{"formula": "(101) face of α-cristobalite (SiO₂) bearing 4.9 single silanol groups per square nanometre", "case": "ordered monolayer of the silanetriol C11H27NO3Si (O-H* + R-Si(OH)3 → O-Si(OH)2R* + H2O, R = 11-aminoundecyl), 4.9 molecules/nm², 2 per cell", "xc": "rev-vdW-DF2", "remark": "this kind of calculation missed its lab check; such tilts were far too large; the silanes aren't cross-linked", "average chain tilt angle with respect to the surface normal [degrees]": 30}
{"formula": "pristine Cu(100)", "case": "ordered monolayer of the sulfonic acid C18H38O3S (R-SO3H → RSO3* + ½ H2, R = octadecyl), 5.26 molecules/nm², 2 per cell", "xc": "rev-vdW-DF2", "remark": "this kind of calculation missed its lab check; such tilts were far too large", "average chain tilt angle with respect to the surface normal [degrees]": 27.5}